First-principles data

Formula	Symmetry	Theory	Remark	Total magnetic moment per atom [μB per atom]	measured
monoclinic K2Sr(SO4)2	No. 5	r2SCAN	-	0.00	-
cubic MgCd7Te8	No. 216	HSEsol	-	0.00	-
trigonal Ge2Te3	No. 162	HSE06	-	0.00	-
cubic NiZnSb	No. 216	r2SCAN	-	0.00	-
orthorhombic SrYScTe4	No. 62	r2SCAN+rVV10	-	0.00	-
hexagonal Tb	No. 194	optB86b-vdW	4f moments left out	0.00	Tb (α'): saturation moment per atom = 9.34 μB (near 0 K)
Cu6ScO8	Fm-3m	r2SCAN+U	the magnetic order is undecided	0.07	-
cubic LiBi	No. 225	r2SCAN+rVV10	-	0.00	-
CuAu-ordered GaAlAs2	-	r2SCAN	-	0.00	-
hexagonal Pr2AgSi3	No. 191	r2SCAN	4f moments left out	0.00	-
orthorhombic Bi2GeO5	No. 36	r2SCAN+rVV10	-	0.00	-
monoclinic PbTi2O6	No. 12	r2SCANh	-	0.00	-
Cu2SnTeS2	Imm2	r2SCAN	-	0.00	-
monoclinic Sr2W3O10	No. 12	r2SCANh	-	0.00	-
Mg8ZnN6	P63/mcm	r2SCAN	-	0.00	-
CuCdAlS3	Cm	r2SCAN+rVV10	-	0.00	-
trigonal InGeSe3	No. 162	r2SCAN+rVV10	-	0.00	-
LaTi4Se8	C2	r2SCAN	-	0.00	-
MnRhSb6	C2/m	r2SCAN	-	0.00	-
cubic LiCu2Si	No. 225	r2SCAN	-	0.00	-
monoclinic Y4Ni2GaGe4	No. 12	r2SCAN	-	0.00	-
Cu2HgGeSe3S	Cm	HSE06	-	0.00	-
alpha-NaMnO2	C2/m	r2SCAN	-	0.00	-
tetragonal PaIn	No. 123	LDA	-	0.00	-